DFT results

When an N atom (in C3H11AlNO3; bonded to 3 C and Al) of the adsorbed product of the step O-AlH2(NMe3)* + O3 → O-AlH(NMe3)(OOOH)* (earlier: AlH3(NMe3) binds at O-H and loses H as H2) on α-cristobalite SiO2(101) with 4.9 single silanols per nm² (coverage 0.61 per nm²) is calculated with r2SCAN ΔSCF on r2SCAN+rVV10 geometries (remark: its lab check passed, but had no case like this; the product may have lower forms), the EB(N 1s) (adsorbate-free surface E_vac = 0, calibrated to one experimental line) is 406.93 eV.

When a surface N atom (bonded to H and Al, and to Si of the adsorbate; accepting an H bond from N; level with the adsorbate-free surface's top heavy atom) beside the adsorbed product of the step N-H* + SiCl4 → N-SiCl3* + HCl on AlN(10-10), with one NH2 on each top Al and one H on each top N (coverage 1.08 per nm²) is calculated with PBEsol ΔSCF on r2SCAN+rVV10 geometries (remark: its lab check passed, but had no case like this; the product may have lower forms), the EB(N 1s) (adsorbate-free surface E_vac = 0, calibrated to one experimental line) is 401.06 eV and the N 1s BE shift from the substrate signal is 0.12 eV.

When an N atom (bonded to 3 C, and to Cu of the surface) of intact adsorbed (3-dimethylaminopropyl)dimethylindium on clean (111) surface of copper (adsorbed at an areal density of 1.14/nm²) is calculated with PBEsol ΔSCF on r2SCAN+rVV10 geometries (remark: its lab check passed, but had no case like this; partly dissociated, with a bond stretched by over 18%; at best metastable, as a reacted form is lower), the N 1s binding energy (referenced to the Fermi level, calibrated to one measured line) is 399.64 eV.

We ran r2SCAN ΔSCF on r2SCAN+rVV10 geometries on an N atom (in H3N2; bonded to 2 H and N, and to Ni of the surface) of the adsorbed product of the step N2H4 → NHNH2* + H* (N2H4 dissociates at a bond to H) on clean (111) surface of nickel (adsorbed at an areal density of 1.20/nm²) (remark: the product may have lower forms) and found that its N 1s binding energy (referenced to the Fermi level, calibrated to one measured line) is 400.35 eV.

When an N atom (bonded to 2 C and Hf) of intact adsorbed HfCp(NMe2)3 on hydroxylated monoclinic ZrO2 (-111) facet with 4.5 μ-OH groups per nm² (adsorbed at an areal density of 0.75/nm²) is calculated with r2SCAN ΔSCF on r2SCAN+rVV10 geometries (remark: its lab check passed, but had no case like this; partly dissociated, with a bond stretched by over 18%; at best metastable, as a reacted form is lower; a bond of the surface opens), the EB(N 1s) (adsorbate-free surface E_vac = 0, calibrated to one experimental line) is 401.85 eV.

When a surface N atom (bonded to 3 Ti, and to Al of the adsorbate; level with the adsorbate-free surface's top heavy atom) beside the adsorbed product of the step N-H* + AlMe3 → N-AlMe2* + CH4 on (111) face of TiN with NH filling all positions of the missing next nitrogen layer (adsorbed at an areal density of 1.08/nm²) is calculated with RPBE ΔSCF on r2SCAN+rVV10 geometries (remark: its lab check passed, but had no case like this; an idealized termination; the product may have lower forms), the N 1s binding energy (referenced to the Fermi level, calibrated to one measured line) is 395.90 eV and the N 1s BE shift from the substrate signal is -1.32 eV.

When an N atom (in a molecule with no bond to the surface; bonded to 3 H; accepting an H bond from O, donating an H bond to O) of intact adsorbed NH3 on Si(100)-(2×1), with one OH and one H on each dimer, and every OH on the same side of the row (coverage 0.85 per nm²) is calculated with r2SCAN ΔSCF on r2SCAN+rVV10 geometries (remark: the surface is metastable, as it has a lower form), the EB(N 1s) (adsorbate-free surface E_vac = 0, calibrated to one experimental line) is 404.19 eV.

We ran r2SCAN ΔSCF on r2SCAN+rVV10 geometries on an N atom (in C11H22HfN3; bonded to 2 C and Hf, and to Si of the surface; one of 2 alike) of reacted HfCp(NMe2)3 (split into C11H22HfN3 (on N and Si) and H (on N)) on bare (0001) face of beta-Si3N4 (adsorbed at an areal density of 0.67/nm²) (remark: its lab check passed, but had no case like this; the surface is metastable, as it has a lower form; other products may be lower) and found that its EB(N 1s) (adsorbate-free surface E_vac = 0, calibrated to one experimental line) is 404.63 eV, its N 1s BE shift from the substrate signal is 1.99 eV, its initial-state part of BE(N 1s) − BE(substrate N 1s) is 1.87 eV and its relaxation contribution to the N 1s chemical shift with respect to the substrate peak is 0.12 eV.

When an N atom (in C11H24N3Zr; bonded to H, 2 C and Zr; donating an H bond to O) of reacted ZrCp(NMe2)3 (turned into C11H24N3Zr (with H from the slab, on O)) on amorphous Al2O3 with 7.2 OH per nm² (coverage 0.45 per nm²) is calculated with HSE06 ΔSCF on r2SCAN+rVV10 geometries (remark: its lab check passed, but had no case like this; one small patch, and a learned potential made the glass; the surface is metastable, as it has a lower form; other products may be lower), the EB(N 1s) (adsorbate-free surface E_vac = 0, calibrated to one experimental line) is 404.90 eV.

We ran RPBE ΔSCF on r2SCAN+rVV10 geometries on an N atom (bonded to 2 C and Si) of intact adsorbed SiMe2(NMe2)2 on clean (111) surface of aluminum (adsorbed at an areal density of 0.91/nm²) (remark: its lab check passed, but had no case like this; the hole is probably overscreened in this small cell; a charge-transfer final state, so the main line may lie higher) and found that its N 1s binding energy (referenced to the Fermi level, calibrated to one measured line) is 400.14 eV.

We ran HSE06 ΔSCF on r2SCAN+rVV10 geometries on an N atom (in C2H6N; bonded to 2 C, and to Hf of the surface) of the adsorbed product of the step SiH(NMe2)3 → SiH(NMe2)2* + NMe2* on bare monoclinic HfO2(-111) (coverage 0.76 per nm²) (remark: its lab check passed, but had no case like this; the product may have lower forms) and found that its EB(N 1s) (adsorbate-free surface E_vac = 0, calibrated to one experimental line) is 402.21 eV.

When an N atom (in a molecule with no bond to the surface; bonded to 2 C and Ta; N-C 1.44 to 1.45 Å, N-Ta 2.04 Å; one of 4 alike) of intact adsorbed Ta(NMe2)5 on bare NiAl(110) (coverage 1.08 per nm²) is calculated with PBEsol ΔSCF on r2SCAN+rVV10 geometries (remark: its lab check passed, but had no case like this; the hole is probably overscreened in this small cell), the N 1s binding energy (referenced to the Fermi level, calibrated to one measured line) is 397.75 eV.